DFT results

Compound & Symmetry & Functional & Calculated bandgap energy [eV] \\
\hline
Y$_3$C$_2$ & C2/m & HISS & 0.00 \\
AuKSe & Pnma & HSE12 & 3.11 \\